Computed values

We ran PBEsol ΔSCF on r²SCAN+rVV10 geometries on an Al atom (in C4H10AlO; bonded to O and C, and to 2 Ru of the surface) of reacted AlMe2(OiPr) (split into C4H10AlO (on Ru) and CH3 (on Ru)) on clean Ru(0001) (coverage = 0.99/nm2) (remark: its lab check passed, but had no case like this; its calibration, in a metal, may not carry over; other products may be lower) and found that its Al 2p3/2 binding energy (referenced to the Fermi level, calibrated to one measured line) is 72.54 eV.

We ran r²SCAN-D4/SMD//B3LYP-D4 on the aqueous cleavage of the Sn-O bond of Sn(CH3)(OH)2-OSn(OH)2CH3 (a cluster model of a tin-oxo resist) by F⁻ (pathway with the entering group first bound to the metal, at 1 M etchant with 3 more explicit waters) (remark: this method missed its lab check; in ωB97M-V/SMD it lies below a neighboring minimum, so is no barrier from that side; includes the metal's uptake of water; the metal may hold too few waters; forms with a further bridge, which can be much lower, were left out) and found that its G(TS1) − G(separated reactants) for Sn–F formation at 25 °C is 10.1 kJ mol⁻¹.